First-principles data

PdAuSn2 (space group P-3m1), (10-10) surface, 14.6 Å film by r2SCAN (remark: doubtful: it includes the strain energy of another functional's geometry) -> surface energy 0.81 J/m²
Sc2GaN3 (space group Immm), (010) surface, 6.8 Å film by PBE -> surface energy 0.95 J/m²
ordered Cd0.4Zn0.6S0.8Se0.2 (space group R3m, rhombohedral), (11-20) facet, film 7.9 angstroms in thickness by Stillinger-Weber (force field) -> surface energy 0.99 J/m²
TiNbAl6 (space group C2/m, monoclinic), (010) facet, film 9.6 angstroms in thickness by r2SCAN (remark: doubtful: it includes the strain energy of another functional's geometry) -> surface energy 2.07 J/m²
Ti2CN (space group R-3m, rhombohedral), (11-20) facet, film 7.5 angstroms in thickness by LDA -> surface energy 3.71 J/m²
Co3Pd (space group Pmmm), (110) surface, 8.3 Å film by PBEsol -> surface energy 2.11 J/m²
HfMoSi (space group Pnma, orthorhombic), (100) facet, film 10.4 angstroms in thickness by WC (remark: doubtful: it includes the strain energy of another functional's geometry) -> surface energy 3.16 J/m²
NiCu3 (space group C2/m, monoclinic), (010) facet, film 3.8 angstroms in thickness by MACE-MPA-0 (machine-learned potential) -> surface energy 1.71 J/m²
Hf2P2S (space group P-3m1, trigonal), (10-11) facet, film 6.2 angstroms in thickness by PBE -> surface energy 0.87 J/m²
Li2AgSn2 (space group I41/amd, tetragonal), (001) facet, film 5.0 angstroms in thickness by PET-OMat-S (machine-learned potential) -> surface energy 0.76 J/m²
Zr4AgCu (space group C2/m, monoclinic), (100) facet, film 11.4 angstroms in thickness by LDA (remark: doubtful: it includes the strain energy of another functional's geometry) -> surface energy 2.46 J/m²
L11 PtCu (space group R-3m, rhombohedral), (10-10) facet, film 4.7 angstroms in thickness by PBE -> surface energy 1.77 J/m²